Within r2SCAN+rVV10, the band of the Hf-N stretch of N bonded to two C and Hf (mixed with the skeletal bend at N bonded to two C and Hf; rock of CH3 bonded to N; 2 modes per cell) at the reacting site after the step Ge-O-H* + Hf(NMe2)4 → Ge-O-Hf(NMe2)3* + HNMe2 (earlier: GeCl4 binds at O-H and loses Cl as HCl, then H2O replaces the grafted group's Cl with OH, releasing HCl (three times)) on α-cristobalite SiO2(101) with a single-silanol density of 4.9 nm⁻² (lateral cell size 1.6 nm²) (remark: not checked against measurements; the product may have lower forms) is found to have an absolute IR intensity A per cell (E-field perpendicular to the surface) of 10 km/mol.

The band of the rock of SiH3 bonded to Si (mixed with the motion of the slab's own bonds; Si-Cl stretch of Cl bonded to Si; 2 modes per cell) at the reacting site after the step SiH3Cl(g) → SiH3* + Cl* (at the two atoms of one dimer (bare Si and bare Si)) on Si(001)-2×1 with all other surface sites capped by H (lateral cell size 2.4 nm²) was studied in rev-vdW-DF2 (remark: not checked against measurements; the product may have lower forms), where its absolute IR intensity A per cell (E-field perpendicular to the surface) equals 8.7 km/mol.

Within GGA-PBEsol, the band of the symmetric C-H stretch of CH3 bonded to Al (5 modes per cell) at the reacting site after the step O-SiMe3* + Al2Me6 → O-Al2Me5* + SiMe4 (earlier: SiMe3(NMe2) binds at O-H and loses NMe2 as HNMe2) on hydroxylated (0001) surface of α-Al2O3 at a bridging OH coverage of 15.3 nm⁻² (lateral cell size 1.4 nm²) (remark: not checked against measurements; the product may have lower forms) is found to have an absolute IR intensity A per cell (E-field perpendicular to the surface) of 13 km/mol.

The band of the bend of OH bonded to two Zn (mixed with the bend of OH bonded to Ga; bend of OH bonded to Al and In; the higher in wavenumber of 2 such; one mode per cell) at the reacting site before the step O-H* + O-AlCl2* → (O)2AlCl* + HCl (earlier: AlCl3 monomer binds at O-H and loses Cl as HCl) on a-InGaZnO4 terminated by OH at an areal density of 6.9 nm⁻² (lateral cell size 1.2 nm²) was studied in GGA-PBEsol (remark: not checked against measurements; one small patch, and a learned potential made the glass; other bonds also changed, which the equation doesn't show), where its absolute IR intensity A per cell (E-field perpendicular to the surface) equals 5.8 km/mol.

Within GGA-PBEsol, the band of the B-Cl stretch of Cl bonded to B and two Mo (mixed with the Mo-B stretch of B bonded to two Cl and three Mo; B-Cl stretch of Cl bonded to B and Mo; one mode per cell) at the reacting site after the step BCl3 → BCl2* + Cl* on bare Mo(110) (1.1 nm² cell) (remark: not checked against measurements; the product may have lower forms) is found to have an absolute IR intensity A per cell (E-field perpendicular to the surface) of 0.9 km/mol.

Within GGA-PBEsol, the band of the free N-H stretch of hydrogen-bonded NH2 bonded to Hf and Si (one mode per cell) at the reacting site after the step N-H* + Hf(NMe2)4 → N-Hf(NMe2)3* + HNMe2 on β-Si3N4(10-10) (NH2: 4.5 nm⁻², NH: 4.5 nm⁻²) (lateral cell size 1.3 nm²) (remark: not checked against measurements; the product may have lower forms; rough, from few k-points) is found to have an in-plane IR intensity per cell (x + y) of 20 km/mol.

Within rev-vdW-DF2, the band of the Hf-O stretch of O bonded to Hf and Si (the higher in wavenumber of 2 such; one mode per cell) at the reacting site after the step O-H* + SiH3(NSi2H6) → O-SiH3* + disilazane on hydroxylated (-111) surface of monoclinic HfO2 with 2.3 terminal OH/nm² and 2.3 bridging OH/nm² (lateral cell size 1.3 nm²) (remark: not checked against measurements; the product may have lower forms) is found to have an absolute IR intensity A per cell (E-field perpendicular to the surface) of 17 km/mol.

The band of the symmetric Ru-Si stretch of SiH bonded to three Ru (mixed with the wag of H bonded to Ru and Si; one mode per cell) at the reacting site before the step Cl* + SiH3* → SiH3Cl (earlier: SiH3Cl dissociates at its bond to Cl) on adsorbate-free Ru(0001) (lateral cell size 1.0 nm²) was studied in r2SCAN+rVV10 (remark: not checked against measurements), where its absolute IR intensity A per cell (E-field perpendicular to the surface) equals 1.8 km/mol.